First-principles data

crystal  space group  case  functional  remark  result
β-NaAlO2  -  (010)-oriented surface, film thickness 10.6 Å  SCAN  -  ionization energy 5.94 eV
In3PAsSb  Imm2  (100) surface, 11.1 Å film  RPBE  doubtful: it includes the strain energy of another functional's geometry  surface energy 0.33 J/m2